Calculated properties

We ran LMBJ on tetragonal AgBeCuSnTe4 (No. 82) and found that its theoretical bandgap is 0.35 eV.

We ran PET-OMat-S (machine-learned potential) on trigonal AlGa2Sb3 (No. 157) and found that its ΔHf is -0.14 eV atom⁻¹.

We ran SCAN on cubic BaNbO6SrZr (No. 216) and found that its density of states within about 0.2 eV of the Fermi energy is 0.225 states/eV per atom.

We ran DD-r2SCANH on beta-Ga2Se3 (No. 9) (-0.8% (001) biaxial strain) and found that its theoretical bandgap is 2.45 eV. Experimentally, unstrained Ga2Se3 (β, Cc) has a band gap of 1.98 eV (300 K, electrical).

When HgZnSe2 (I-42d) is calculated with evGW0@r2SCAN, the theoretical bandgap is 0.93 eV.

When orthorhombic BaGe2NiRu (No. 22) is calculated with DFT-LDA, the volume is 19.3 Å3/atom.

When CaCu4P2 (R-3m) (+0.5% biaxial strain in the (0001) plane) is calculated with HISS, the density of states within about 0.2 eV of the Fermi energy is 0.068 states/eV per atom, the energy relative to the unstrained structure is 0.511 meV atom⁻¹ and the average in-plane normal stress (+ tensile, − compressive) is 1.167 GPa.

When rhombohedral Mg2Pb3S3Se2 (No. 166) is calculated with HSE, the ΔHf is -0.89 eV atom⁻¹.

When orthorhombic AgBi2CuIn2 (No. 22) is calculated with HSE (remark: doubtful: it relaxed to a cell whose proportions differ from the given one's by over 8%), the volume is 23.9 Å3/atom.

When orthorhombic Ag5Co (No. 65) is calculated with EAM (force field) (remark: not the ground state), the Voigt–Reuss–Hill shear modulus is 39.93 GPa, the Young's modulus E in the Hill approximation is 107.5 GPa, the VRH Poisson's ratio is 0.346, the vL (polycrystal) is 4.062 km/s, the transverse sound velocity vt of the polycrystalline aggregate is 1.972 km/s and the Debye characteristic temperature from elastic data is 261.1 K.

When tetragonal Al7GaSr2 (No. 115) is calculated with mBEEF, the density of states within about 0.2 eV of the Fermi energy is 0.190 states/eV per atom.

We ran DFT-LDA on SrAl2 (P6/mmm) (remark: without LO-TO splitting) and found that its highest Γ-point phonon frequency is 343 cm⁻¹.

We ran DFT-LDA on cubic MoRhTaV (No. 216) and found that its density of states within about 0.2 eV of the Fermi energy is 1.151 states/eV per atom and its average electron speed at the Fermi level is 2.632 10⁵ m/s.

When Mg7In (Fm-3m) is calculated with r2SCAN+D3(BJ)+SOC, the density of states within about 0.2 eV of the Fermi energy is 0.391 states/eV per atom.

When trigonal Al2C2HfV3 (No. 156) is calculated with PET-OMat-S (machine-learned potential), the volume is 13.2 Å3/atom.

We ran r2SCAN+D3(BJ) on ZrTiSe4 (P2/m) (-2% uniaxial strain along [010]) (remark: without LO-TO splitting) and found that its highest Γ-point phonon frequency is 295 cm⁻¹.

We ran GGA-PBEsol on tetragonal CdCu4 (No. 87) and found that its lowest ω_opt(Γ) (< 0 if imaginary) is 121.5 cm⁻¹.

We ran HSE on tetragonal Co3In2W (No. 123) and found that its volume is 13.9 Å3/atom.

When tetragonal CNTi2 (No. 141) is calculated with GGA-PBEsol, the resistivity ρ at 300 K is 13.4 μΩ·cm.

We ran SevenNet-l3i5 (machine-learned potential) on palmierite-type Ba3Nb2O8 (-1.6% (0001) biaxial strain) and found that its energy relative to the unstrained structure is 2.496 meV atom⁻¹ and its average in-plane normal stress (+ tensile, − compressive) is -1.395 GPa.

We ran HSE on trigonal IO6RhSr (No. 149) and found that its lowest ω_opt(Γ) (< 0 if imaginary) is 125.3 cm⁻¹.

When tetragonal Al4BP5 (No. 119) is calculated with GGA-PBEsol, the hole conductivity effective mass (directional harmonic mean) is 0.351 m₀, the Voigt–Reuss–Hill shear modulus is 51.81 GPa, the Young's modulus E in the Hill approximation is 131.7 GPa, the elastic tensor component C11 is 169.5 GPa and the elastic tensor component C12 is 39.05 GPa.

When O4SiZn2 phase III (+1.5% shear deformation between [001] and [010]) is calculated with N12, the energy relative to the unstrained structure is 0.433 meV atom⁻¹ and the shear stress is 0.738 GPa.

When Hg2Mg4S3Se3 (P3m1) is calculated with SOGGA, the K0 is 54 GPa.

We ran r2SCAN+rVV10 on tetragonal MoTi4 (No. 87) and found that its density of states within about 0.2 eV of the Fermi energy is 1.488 states/eV per atom.

When monoclinic BeCd4MgSe5Te (No. 8) is calculated with AM05 (remark: doubtful: it includes the strain energy of another functional's geometry), the ΔHf is -0.60 eV atom⁻¹.

We ran r²SCAN on orthorhombic FePb2 (No. 69) and found that its ΔHf is 0.30 eV atom⁻¹.

When AgZnInSeS2 (P1) is calculated with r²SCAN, the volume is 23.8 Å3/atom.

We ran PET-MAD-S 1.6 (machine-learned potential) on rhombohedral CdHg3MgS5 (No. 160) (-3% (10-10) biaxial strain) (remark: without LO-TO splitting) and found that its highest Γ-point phonon frequency is 369 cm⁻¹.

When cubic LaS4Sc3 (No. 221) (-0.75% (001) biaxial strain) is calculated with GGA-PBEsol, the lowest ω_opt(Γ) (< 0 if imaginary) is 90.66 cm⁻¹.

When hexagonal Ag2Rb2SeTe (No. 187) (-2% (10-10) biaxial strain) is calculated with ωB97X, the theoretical bandgap is 4.74 eV.

When monoclinic Ca2S2Se (No. 12) is calculated with r²SCAN (remark: without LO-TO splitting), the highest Γ-point phonon frequency is 270 cm⁻¹.